| crystal | space group | functional | formation energy [eV/atom] |
|---|---|---|---|
| C5H5N3S | P-1, triclinic | rVV10 | -0.05 |
| Ni3In2 | P-3m1 | TM | -0.02 |